Computed values

| Formula | Space group | System | Method | Result |
|---|---|---|---|---|
| monoclinic Rb₂NaGaI₄ | P2/m, No. 10 | in the unit cell of K₂NaGaI₄ | r2SCAN | lowest optical phonon at the zone centre (negative if imaginary) 25.11 cm⁻¹; mean electronic relative permittivity 3.611; long-wavelength refractive index (mean over directions) 1.900 |
| Ta5Sn | Cmmm | - | r2SCAN | lowest optical phonon at the zone centre (negative if imaginary) 68.67 cm⁻¹ |
| rhombohedral ordered Cd₀.₆Hg₀.₄S | R3m, No. 160 | uniaxial strain ε = -1% along [0001] | r2SCAN | lowest optical phonon at the zone centre (negative if imaginary) 19.45 cm⁻¹ |
| tetragonal Hf₄C₃N | P4/mmm, No. 123 | - | PBEsol | lowest optical phonon at the zone centre (negative if imaginary) 111.9 cm⁻¹; resistivity from phonons at 300 K (in the basal plane) 13.12 μΩ cm; resistivity from phonons at 300 K (along c) 18.06 μΩ cm; electron-phonon coupling constant λ 0.337; electrons' mean free path at 300 K 12.73 nm |
| β-SrBr2 | Fm-3m | - | HSE06 | lowest optical phonon at the zone centre (negative if imaginary) 99.99 cm⁻¹ |
| tetragonal tungsten digermanide (WGe₂) | I4/mmm, No. 139 | uniaxial strain ε = +0.5% along [110] | PET-MAD-S 1.6 (machine-learned potential) | lowest optical phonon at the zone centre (negative if imaginary) 162.8 cm⁻¹ |
| monoclinic yttrium pentaphosphide (YP₅) | P2₁/m, No. 11 | uniaxial strain ε = -0.8% along [010] | MACE-MPA-0 (machine-learned potential) | lowest optical phonon at the zone centre (negative if imaginary) 88.63 cm⁻¹ |
| triclinic MgZn₂In₂Se₆ | P1, No. 1 | (100) biaxial strain, ε = +2% | HSE06 | lowest optical phonon at the zone centre (negative if imaginary) 47.96 cm⁻¹ |
| cubic ScNbV₄ | F4̄3m, No. 216 | - | PET-OMAD-S (machine-learned potential) | lowest optical phonon at the zone centre (negative if imaginary) 101.7 cm⁻¹ |
| tetragonal YZrIr₂Al | I4̄m2, No. 119 | - | HSE06 | lowest optical phonon at the zone centre (negative if imaginary) 87.35 cm⁻¹ |
| tetragonal Mg₂TeF₂ | I4/mmm, No. 139 | - | PBEsol | lowest optical phonon at the zone centre (negative if imaginary) 83.17 cm⁻¹ |
| monoclinic Ca₂ZnNAs | P2₁/m, No. 11 | - | PBEsol | lowest optical phonon at the zone centre (negative if imaginary) 67.44 cm⁻¹ |